DFT results

Compound & Symmetry & System & Method & Remark & Surface energy [J/m²] \\
\hline
(0001) rhombohedral Ni3AuSb8 surface & R-3 & 3.6 Å thick film & HSE06 & doubtful: it includes the strain energy of another functional's geometry & 0.50 \\